DFT results

When one Ne atom in amorphous SiCN:H with a hydrogen content of 21 at.% (simulation cell Si46N32C26H28) (at one cell's bottleneck, in a ring of 10 Si, 7 C and 3 N atoms, centred 1.83 Å from the nearest atom of the undisturbed glass, closest contact Ne to H 1.97 Å) is calculated with PBE0-D3(BJ) on r2SCAN+rVV10 geometries (remark: not checked against measurements; the glass is a bond-switching model), the permeation barrier (highest point on the lowest-barrier path through the glass, relative to the free gas) is 0.28 eV and the activation energy for diffusion, from the most stable site to the top of the easiest path through the glass is 0.36 eV.

We ran rev-vdW-DF2 on r2SCAN+rVV10 geometries on one triplet O2 molecule in amorphous SiOₓ with x = 1.5 (modelled as Si44O66) (at one cell's bottleneck, in a ring of 6 Si and 6 O atoms, centred 1.99 Å from the nearest atom of the undisturbed glass, closest contact O to O 2.37 Å) (remark: not checked against measurements; the glass is a bond-switching model; the search can miss sites where the gas takes an electron or reacts) and found that its permeation barrier (highest point on the lowest-barrier path through the glass, relative to the free gas) is 1.18 eV and its activation energy for diffusion, from the most stable site to the top of the easiest path through the glass is 1.40 eV.

We ran r2SCAN+rVV10 on one CO2 molecule in amorphous-phase TiSi2O6 (at one cell's bottleneck, in a ring of 1 Ti, 7 Si and 8 O atoms, centred 1.98 Å from the nearest atom of the undisturbed glass, closest contact C to O 2.42 Å) (remark: not checked against measurements; a learned potential made the glass; for the intact gas, which may also react with the glass) and found that its permeation barrier (highest point on the lowest-barrier path through the glass, relative to the free gas) is 0.96 eV, its activation energy for diffusion, from the most stable site to the top of the easiest path through the glass is 1.43 eV and its zero-point contribution to the permeation barrier is 0.05 eV.

When one Ne atom in amorphous-phase Ta2O5 (at one cell's bottleneck, in a ring of 5 Ta and 5 O atoms, centred 1.5 Å from the nearest atom of the undisturbed glass, closest contact Ne to O 2.29 Å) is calculated with PBE0-D3(BJ) on r2SCAN+rVV10 geometries (remark: not checked against measurements; a learned potential made the glass; the top is approximate, as no saddle converged), the permeation barrier (highest point on the lowest-barrier path through the glass, relative to the free gas) is 1.31 eV and the activation energy for diffusion, from the most stable site to the top of the easiest path through the glass is 1.26 eV.

We ran r2SCAN+rVV10 on one Ar atom in amorphous-phase CaMgSi2O6 (remark: not checked against measurements; a learned potential made the glass; in some cells a lower path may be missing, or the top is approximate, as no saddle converged) and found that its median activation energy of permeability for 5 model cells (peak of the lowest-barrier path across the glass, gas-phase reference) is 2.41 eV, its ZPE-corrected E_a for permeation (energy maximum on the lowest-barrier route through the amorphous solid, relative to the free gaseous permeant, median of 5 cells) is 2.44 eV, its median E_a for diffusion (highest transition state on the easiest route through the glass vs. the most stable site, n = 5 cells) is 2.60 eV and its ZPE-corrected diffusion barrier (highest point on the lowest-barrier path through the glass, relative to the most stable site, median of 5 cells) is 2.62 eV.

We ran r2SCAN+rVV10 on one N2 molecule in amorphous-phase ZrSiO4 (at one cell's bottleneck, in a ring of 3 Zr, 4 Si and 7 O atoms, centred 1.59 Å from the nearest atom of the undisturbed glass, closest contact N to O 2.41 Å) (remark: not checked against measurements; a learned potential made the glass) and found that its permeation barrier (highest point on the lowest-barrier path through the glass, relative to the free gas) is 2.57 eV, its activation energy for diffusion, from the most stable site to the top of the easiest path through the glass is 2.76 eV and its zero-point contribution to the permeation barrier is 0.06 eV.

When one Ar atom in amorphous-phase InGaZnO4 (at one cell's bottleneck, in a ring of 3 Ga, 1 In, 1 Zn and 5 O atoms, centred 1.09 Å from the nearest atom of the undisturbed glass, closest contact Ar to O 2.53 Å) is calculated with rev-vdW-DF2 on r2SCAN+rVV10 geometries (remark: not checked against measurements; a learned potential made the glass; bonds of the glass change; a lower path may be missing; the top is approximate, as no saddle converged), the permeation barrier (highest point on the lowest-barrier path through the glass, relative to the free gas) is 4.08 eV and the activation energy for diffusion, from the most stable site to the top of the easiest path through the glass is 2.59 eV.

When one Ar atom in amorphous-phase Hf2Si2O5N2 is calculated with r2SCAN+rVV10 (remark: not checked against measurements; a learned potential made the glass; in some cells what the saddle joins is unconfirmed, or the top is approximate, as no saddle converged), the median activation energy of permeability for 5 model cells (peak of the lowest-barrier path across the glass, gas-phase reference) is 3.38 eV and the ZPE-corrected E_a for permeation (energy maximum on the lowest-barrier route through the amorphous solid, relative to the free gaseous permeant, median of 5 cells) is 3.42 eV.

When one H2O molecule in amorphous La2Si2O7 (at one cell's bottleneck, in a ring of 2 La, 4 Si and 6 O atoms, centred 1.7 Å from the nearest atom of the undisturbed glass, closest contact H to O 1.52 Å) is calculated with PBE0-D3(BJ) on r2SCAN+rVV10 geometries (remark: not checked against measurements; a learned potential made the glass; for the intact gas, which may also react with the glass; a lower path may be missing), the permeation barrier (highest point on the lowest-barrier path through the glass, relative to the free gas) is 0.93 eV.

When one Ne atom in amorphous-phase Al3O3N (at one cell's bottleneck, in a ring of 5 Al, 1 N and 4 O atoms, centred 1.8 Å from the nearest atom of the undisturbed glass, closest contact Ne to O 2.22 Å) is calculated with r2SCAN on r2SCAN+rVV10 geometries (remark: not checked against measurements; a learned potential made the glass; bonds of the glass change), the permeation barrier (highest point on the lowest-barrier path through the glass, relative to the free gas) is 2.30 eV and the activation energy for diffusion, from the most stable site to the top of the easiest path through the glass is 1.33 eV.

When one N2 molecule in amorphous-phase Na2Si2O5 (at one cell's bottleneck, in a ring of 2 Na, 4 Si and 6 O atoms, centred 2.23 Å from the nearest atom of the undisturbed glass, closest contact N to Na 2.44 Å) is calculated with PBE0-D3(BJ) on r2SCAN+rVV10 geometries (remark: not checked against measurements; a learned potential made the glass), the permeation barrier (highest point on the lowest-barrier path through the glass, relative to the free gas) is 1.29 eV and the activation energy for diffusion, from the most stable site to the top of the easiest path through the glass is 1.58 eV.

We ran r2SCAN+rVV10 on one N2 molecule in amorphous-phase Y2Si2O7 (at one cell's bottleneck, in a ring of 2 Y, 3 Si and 5 O atoms, centred 1.74 Å from the nearest atom of the undisturbed glass, closest contact N to O 2.35 Å) (remark: not checked against measurements; a learned potential made the glass; bonds of the glass change; a lower path may be missing) and found that its permeation barrier (highest point on the lowest-barrier path through the glass, relative to the free gas) is 3.77 eV, its activation energy for diffusion, from the most stable site to the top of the easiest path through the glass is 3.55 eV and its zero-point contribution to the permeation barrier is 0.07 eV.

When one H2 molecule in amorphous LaAlO3 (at one cell's bottleneck, in a ring of 1 Al, 3 La and 4 O atoms, centred 1.83 Å from the nearest atom of the undisturbed glass, closest contact H to O 1.89 Å) is calculated with rev-vdW-DF2 on r2SCAN+rVV10 geometries (remark: not checked against measurements; a learned potential made the glass; for the intact gas, which may also react with the glass; a lower path may be missing), the permeation barrier (highest point on the lowest-barrier path through the glass, relative to the free gas) is 1.39 eV.

We ran r2SCAN+rVV10 on one NH3 molecule in amorphous-phase GeSe2 (remark: not checked against measurements; a learned potential made the glass; in some cells a lower path may be missing, or the top is approximate, as no saddle converged, or one of the path's saddles is unconfirmed, so the barrier may be too low) and found that its median activation energy of permeability for 5 model cells (peak of the lowest-barrier path across the glass, gas-phase reference) is 0.25 eV and its ZPE-corrected E_a for permeation (energy maximum on the lowest-barrier route through the amorphous solid, relative to the free gaseous permeant, median of 5 cells) is 0.32 eV.